{"formula": "hexagonal Tl2ThF6", "sg": "P-62m", "xc": "r2SCAN+rVV10", "mass density [g/cm^3]": 8.15, "E_hull (compound itself excluded from the hull) [meV per atom]": 3, "E_coh [eV atom⁻¹]": 5.16}